r²SCAN+rVV10 predicts that KDyCdTe₃ [Cmcm, #63] has a shear modulus of 12 GPa and an E-modulus of 30 GPa. r2SCAN predicts that Ge₅Te₆ [C2/m, #12] has a shear modulus of 14 GPa and an E-modulus of 38 GPa. r2SCAN predicts that PdAu₄In₂ [Cmmm, #65] has a shear modulus of 25 GPa and an E-modulus of 70 GPa. r2SCAN predicts that La₃Co₄Si₄ [Immm, #71] has a shear modulus of 43 GPa and an E-modulus of 112 GPa.